Computed values

formula	system	method	remark	result
gaseous CF2CFCF2	name: pentafluoroallyl radical	ωB97M-V//ωB97X-D3(BJ)	-	C(2p) character of the attached electron's orbital at the anion's equilibrium geometry 58 %; C(2s) character of the attached electron's orbital at the anion's equilibrium geometry 18 %; F(2p) character of the attached electron's orbital at the anion's equilibrium geometry 18 %; portion of the geometry-optimised anion's extra-electron orbital falling outside the shells occupied in the free atoms 6 %; RMS orbital radius of the additional electron in the relaxed negative ion 1.6 Å
gaseous 1-C4F8	name: octafluoro-1-butene	ωB97M-V//ωB97X-D3(BJ)	-	C(2p) character of the attached electron's orbital at the anion's equilibrium geometry 63 %; F(2p) character of the attached electron's orbital at the anion's equilibrium geometry 16 %; C(2s) character of the attached electron's orbital at the anion's equilibrium geometry 12 %; portion of the geometry-optimised anion's extra-electron orbital falling outside the shells occupied in the free atoms 8 %; RMS orbital radius of the additional electron in the relaxed negative ion 1.7 Å
gaseous IrMe(CO)3	name: tricarbonyl(methyl)iridium	ωB97M-V//ωB97X-D3(BJ)	-	C(2p) character of the attached electron's orbital at the anion's equilibrium geometry 62 %; O(2p) character of the attached electron's orbital at the anion's equilibrium geometry 24 %; portion of the geometry-optimised anion's extra-electron orbital falling outside the shells occupied in the free atoms 10 %; RMS orbital radius of the additional electron in the relaxed negative ion 2.4 Å
gaseous CMe	name: methylcarbon	ωB97M-V//ωB97X-D3(BJ)	-	C(2p) character of the attached electron's orbital at the anion's equilibrium geometry 89 %; H(1s) character of the attached electron's orbital at the anion's equilibrium geometry 10 %; RMS orbital radius of the additional electron in the relaxed negative ion 1.5 Å
gaseous SiF3(OAc)	name: (acetato)trifluorosilane	ωB97M-V//ωB97X-D3(BJ)	-	C(2p) character of the attached electron's orbital at the anion's equilibrium geometry 49 %; O(2p) character of the attached electron's orbital at the anion's equilibrium geometry 26 %; C(2s) character of the attached electron's orbital at the anion's equilibrium geometry 7 %; H(1s) character of the attached electron's orbital at the anion's equilibrium geometry 6 %; Si(3p) character of the attached electron's orbital at the anion's equilibrium geometry 4 %; portion of the geometry-optimised anion's extra-electron orbital falling outside the shells occupied in the free atoms 5 %
gaseous CF2	name: difluorocarbene	ωB97M-V//ωB97X-D3(BJ)	-	C(2p) character of the attached electron's orbital at the anion's equilibrium geometry 81 %; F(2p) character of the attached electron's orbital at the anion's equilibrium geometry 17 %; RMS orbital radius of the additional electron in the relaxed negative ion 1.4 Å
gaseous c-C5F8	name: octafluorocyclopentene	ωB97M-V//ωB97X-D3(BJ)	-	C(2p) character of the attached electron's orbital at the anion's equilibrium geometry 68 %; F(2p) character of the attached electron's orbital at the anion's equilibrium geometry 15 %; C(2s) character of the attached electron's orbital at the anion's equilibrium geometry 10 %; portion of the geometry-optimised anion's extra-electron orbital falling outside the shells occupied in the free atoms 7 %; RMS orbital radius of the additional electron in the relaxed negative ion 1.7 Å
gaseous CH2C≡CH	name: propargyl radical	ωB97M-V//ωB97X-D3(BJ)	-	C(2p) character of the attached electron's orbital at the anion's equilibrium geometry 89 %; C(2s) character of the attached electron's orbital at the anion's equilibrium geometry 8 %; RMS orbital radius of the additional electron in the relaxed negative ion 1.9 Å
gaseous CCl3I	name: trichloroiodomethane	ωB97M-V//ωB97X-D3(BJ)	-	C(2p) character of the attached electron's orbital at the anion's equilibrium geometry 32 %; I(5p) character of the attached electron's orbital at the anion's equilibrium geometry 24 %; Cl(3p) character of the attached electron's orbital at the anion's equilibrium geometry 23 %; C(2s) character of the attached electron's orbital at the anion's equilibrium geometry 14 %; portion of the geometry-optimised anion's extra-electron orbital falling outside the shells occupied in the free atoms 6 %; RMS orbital radius of the additional electron in the relaxed negative ion 2.1 Å
gaseous Pt(CO)2	name: dicarbonylplatinum	ωB97M-V//ωB97X-D3(BJ)	-	C(2p) character of the attached electron's orbital at the anion's equilibrium geometry 64 %; O(2p) character of the attached electron's orbital at the anion's equilibrium geometry 23 %; portion of the geometry-optimised anion's extra-electron orbital falling outside the shells occupied in the free atoms 13 %; RMS orbital radius of the additional electron in the relaxed negative ion 2.5 Å
gaseous HfF4(NCMe)	name: (acetonitrile)tetrafluorohafnium	ωB97M-V//ωB97X-D3(BJ)	-	C(2p) character of the attached electron's orbital at the anion's equilibrium geometry 37 %; N(2p) character of the attached electron's orbital at the anion's equilibrium geometry 32 %; C(2s) character of the attached electron's orbital at the anion's equilibrium geometry 11 %; Hf(5d) character of the attached electron's orbital at the anion's equilibrium geometry 6 %; H(1s) character of the attached electron's orbital at the anion's equilibrium geometry 5 %; portion of the geometry-optimised anion's extra-electron orbital falling outside the shells occupied in the free atoms 7 %
gaseous RhCp(C4H6)	name: (butadiene)(cyclopentadienyl)rhodium	ωB97M-V//ωB97X-D3(BJ)	the ion is at best metastable	C(2p) character of the attached electron's orbital at the anion's equilibrium geometry 49 %; Rh(4d) character of the attached electron's orbital at the anion's equilibrium geometry 47 %; RMS orbital radius of the additional electron in the relaxed negative ion 2.2 Å
gaseous tfac	name: the neutral radical of the trifluoroacetylacetonato ligand	ωB97M-V//ωB97X-D3(BJ)	-	C(2p) character of the attached electron's orbital at the anion's equilibrium geometry 55 %; O(2p) character of the attached electron's orbital at the anion's equilibrium geometry 42 %; RMS orbital radius of the additional electron in the relaxed negative ion 1.8 Å
gaseous Ru(CO)4	name: tetracarbonylruthenium	ωB97M-V//ωB97X-D3(BJ)	-	C(2p) character of the attached electron's orbital at the anion's equilibrium geometry 45 %; O(2p) character of the attached electron's orbital at the anion's equilibrium geometry 20 %; Ru(4d) character of the attached electron's orbital at the anion's equilibrium geometry 17 %; C(2s) character of the attached electron's orbital at the anion's equilibrium geometry 8 %; portion of the geometry-optimised anion's extra-electron orbital falling outside the shells occupied in the free atoms 7 %; RMS orbital radius of the additional electron in the relaxed negative ion 2.2 Å
gaseous Ir(MeCp)(C2H4)2	name: bis(ethylene)(methylcyclopentadienyl)iridium	ωB97M-V//ωB97X-D3(BJ)	the ion is at best metastable	C(2p) character of the attached electron's orbital at the anion's equilibrium geometry 50 %; Ir(5d) character of the attached electron's orbital at the anion's equilibrium geometry 38 %; portion of the geometry-optimised anion's extra-electron orbital falling outside the shells occupied in the free atoms 5 %; RMS orbital radius of the additional electron in the relaxed negative ion 2.3 Å
gaseous CHClBr	name: bromochloromethyl radical	ωB97M-V//ωB97X-D3(BJ)	-	C(2p) character of the attached electron's orbital at the anion's equilibrium geometry 50 %; C(2s) character of the attached electron's orbital at the anion's equilibrium geometry 17 %; Br(4p) character of the attached electron's orbital at the anion's equilibrium geometry 15 %; Cl(3p) character of the attached electron's orbital at the anion's equilibrium geometry 13 %; RMS orbital radius of the additional electron in the relaxed negative ion 1.7 Å
gaseous allyl	name: allyl radical	ωB97M-V//ωB97X-D3(BJ)	-	C(2p) character of the attached electron's orbital at the anion's equilibrium geometry 98 %; RMS orbital radius of the additional electron in the relaxed negative ion 2.0 Å
gaseous BBr3(CO)	name: tribromo(carbonyl)boron	ωB97M-V//ωB97X-D3(BJ)	-	C(2p) character of the attached electron's orbital at the anion's equilibrium geometry 47 %; O(2p) character of the attached electron's orbital at the anion's equilibrium geometry 28 %; Br(4p) character of the attached electron's orbital at the anion's equilibrium geometry 9 %; C(2s) character of the attached electron's orbital at the anion's equilibrium geometry 5 %; portion of the geometry-optimised anion's extra-electron orbital falling outside the shells occupied in the free atoms 7 %; RMS orbital radius of the additional electron in the relaxed negative ion 1.6 Å
gaseous SiPhF3	name: trifluoro(phenyl)silane	ωB97M-V//ωB97X-D3(BJ)	the ion is at best metastable	C(2p) character of the attached electron's orbital at the anion's equilibrium geometry 86 %; Si(3p) character of the attached electron's orbital at the anion's equilibrium geometry 7 %; portion of the geometry-optimised anion's extra-electron orbital falling outside the shells occupied in the free atoms 5 %; RMS orbital radius of the additional electron in the relaxed negative ion 2.2 Å
gaseous BBr3(NCMe)	name: (acetonitrile)tribromoboron	ωB97M-V//ωB97X-D3(BJ)	-	C(2p) character of the attached electron's orbital at the anion's equilibrium geometry 41 %; N(2p) character of the attached electron's orbital at the anion's equilibrium geometry 30 %; C(2s) character of the attached electron's orbital at the anion's equilibrium geometry 11 %; H(1s) character of the attached electron's orbital at the anion's equilibrium geometry 5 %; Br(4p) character of the attached electron's orbital at the anion's equilibrium geometry 4 %; portion of the geometry-optimised anion's extra-electron orbital falling outside the shells occupied in the free atoms 7 %
gaseous C5Me5	name: pentamethylcyclopentadienyl radical	ωB97M-V//ωB97X-D3(BJ)	-	C(2p) character of the attached electron's orbital at the anion's equilibrium geometry 89 %; H(1s) character of the attached electron's orbital at the anion's equilibrium geometry 10 %; RMS orbital radius of the additional electron in the relaxed negative ion 1.9 Å